DFT results

tetragonal LaTaNbAu₂ (space group No. 119) | LDA (remark: doubtful: it includes the strain energy of another functional's geometry) | formation energy from the elements: -0.13 eV atom⁻¹
monoclinic Ag₃HfF₇ (space group No. 8) | PBEsol | Debye characteristic temperature from elastic data: 168.6 K
K2CdBr2Cl2 (space group C2/m), -2.25% biaxial strain in the (001) plane | r2SCAN | energy relative to the unstrained structure: 2.486 meV atom⁻¹ | mean in-plane normal stress in the tension-positive convention: -0.588 GPa
rhombohedral Li₂NaInCl₆ (space group No. 146) | PBEsol | volume per atom: 21.7 Å³/atom